1. oxygen vacancy (V_O) in low-density amorphous InGaZnO₄ (ρ = 5.53 g/cm³), Δμ = 0 relative to ½O₂, E_F = CBM, sample 6 with 168 atoms: HSE06 (relaxed in HSE06) (remark: a learned potential made the glass; not checked against measurements) ΔE_f(min) + ΔE_m(long-range) for charge state +2 3.79 eV